Simulation summary

## Ta$_{2}$CN [Cmc2$_{1}$, orthorhombic], (110) slab, 8.2 Å film
r2SCAN results
calculated energy gap: 0.00 eV

## CdZn$_{4}$Se$_{2}$Te$_{3}$ [Cm, monoclinic], substitutional Bi impurity at the Te site ($\mathrm{Bi_{Te}}$) (next to 3 Cd and 1 Zn), 1 in 9
PBEsol results
remark: doubtful: the moment doesn't fit the electron count, so bands are partly filled on this k-mesh
total spin magnetic moment of the cell: 0.557 μB
largest single-site spin moment (m$_{max}$): 0.104 μB

## La$_{7}$In [Fm-3m, cubic]
mBEEF results
near-Fermi-level density of states (DOS, window half-width ≈ 0.4 eV): 1.417 states/eV per atom

## Hf$_{4}$PtS$_{10}$ [C2/m, monoclinic]
r²SCAN+rVV10 results
calculated min. direct gap: 1.537 eV

## 2H-ScCuO$_{2}$ [P6$_{3}$/mmc, hexagonal]
GW (G₀W₀@r²SCAN) results
calculated largest gap near E$_{F}$: 3.476 eV
calculated electronic gap between occupied and empty levels: 3.476 eV
measured: ScCuO2 (phase not stated): optical gap = 3.3 eV

## MgPd$_{5}$Zn$_{2}$ [I4/mmm, tetragonal], neutral Zn-on-Mg antisite defect ($\mathrm{Zn_{Mg}}$), 32-atom cell
PBEsol results
near-Fermi-level density of states (DOS, window half-width ≈ 0.4 eV): 0.310 states/eV per atom

## Rb$_{3}$LuSc$_{2}$Po$_{6}$ [C2/m, monoclinic]
LDA (VWN) results
hole conductivity effective mass (directional harmonic mean): 0.188 m_e

## SrY4In5 [P4/mmm], (101) surface, 11.1 Å film
HSE12s results
remark: doubtful
near-Fermi-level density of states (DOS, window half-width ≈ 0.2 eV): 0.670 states/eV per atom

## RhPt$_{2}$ZnO$_{6}$ [Cmmm, orthorhombic]
r2SCAN results
near-Fermi-level density of states (DOS, window half-width ≈ 0.4 eV): 0.206 states/eV per atom
spin polarization P close to the Fermi level: -54.37 %

## CoNi$_{2}$Se$_{4}$ [C2/m, monoclinic], (001) slab, 10.6 Å film
r2SCAN results
electron work function: 5.35 eV

## Al5PSb4 [Imm2], neutral Sb-on-P antisite, 70-atom cell, from the pure elements
vdW-DF-cx results
remark: doubtful: it includes the strain energy of another functional's geometry
E$_{form}$: 0.77 eV

## Hf2TaGe6 [C222], (001) surface, 6.9 Å film
PET-OMAD-S (machine-learned potential) results
specific surface energy: 1.61 J/m²

## ScHfIrCo [F-43m, cubic], (110) slab, 4.5 Å film
HSE06 results
net magnetic moment μ: 0.18 μB/atom

## Ta2CrFe2Ru [C2/m]
PBEsol results
D$_{calc}$: 12.97 g/cm³
mean nearest-neighbour distance: 2.513 angstrom
a-axis length: 8.173 angstrom
unit-cell edge length b: 4.845 angstrom
lattice parameter c: 4.827 angstrom
interaxial angle β in the conventional cell: 122.9 degrees

## TaMn$_{2}$Si [Fm-3m, cubic], (110) slab, 6.2 Å film
HSE06 results
remark: doubtful
electron work function: 4.57 eV

## Ag$_{5}$Cu$_{4}$ [Fmmm, orthorhombic], (010) slab, 4.0 Å film
HSE06 results
calculated energy gap: 0.00 eV